First-principles data

S$_3$SeSnTi [No. 8]
functional: rVV10
formation energy from the elements: -0.83 eV per atom

Au$_2$MgSc$_2$ (100) [No. 127], 7.6 Å film
functional: PBEsol
electronic density of states near the Fermi level (within about 0.2 eV): 0.832 states/eV per atom

GaPt$_9$V$_2$ [No. 123]
functional: r2SCAN
remark: doubtful: it includes the strain energy of another functional's geometry
formation energy from the elements: -0.51 eV per atom

AlInN$_4$Sc$_2$ [No. 65], cadmium-for-scandium substitution (Cd$_{Sc}$), 1 in 8
functional: HSE06
calculated maximum gap around the Fermi energy: 2.228 eV
calculated E$_{gap}$ (HOMO-LUMO): 0.000 eV

IrPdGe [P4/nmm], (100) surface, 7.7 Å film
functional: PBEsol
surface energy: 1.61 J/m^2

AsMgPSi (010) [No. 9], 4.1 Å film
functional: SCAN
remark: doubtful: it includes the strain energy of another functional's geometry
surface energy: 0.72 J/m^2

Nb$_2$RhS$_6$ [No. 12], 2D slab, 2 layers
functional: r²SCAN+D3(BJ)
electronic density of states near the Fermi level (within about 0.2 eV): 0.235 states/eV per atom

C$_7$Nb$_2$Si$_3$Ti$_2$ [No. 8], tungsten-for-niobium substitution (W$_{Nb}$) (site 2 of 2), 1 in 6
functional: r2SCAN
electronic density of states near the Fermi level (within about 0.4 eV): 0.291 states/eV per atom